Calculated properties

We ran GGA-PBEsol on C at the Ir(111)/α-quartz SiO₂(0001) coincidence interface with O-terminated SiO₂ (one solute atom per 0.83 nm², matched at 13:4 surface cells, rotated by 13.9°, SiO2 strained by -0.4% and -0.4%) (remark: not checked against measurements; an idealized interface, with no sites tried inside the SiO2; the partner has distorted; may depend strongly on the coverage) and found that its segregation energy from an interstitial site in bulk Ir (negative if bound) (most stable site) is -2.46 eV.